DFT results

At the GGA-PBEsol level, Cs2NaCoF6 [R-3m] shows a formation energy of -2.44 eV/atom. At the GGA-PBE level, NbTiB₂ [Pmn2₁] shows a formation energy of -0.83 eV/atom.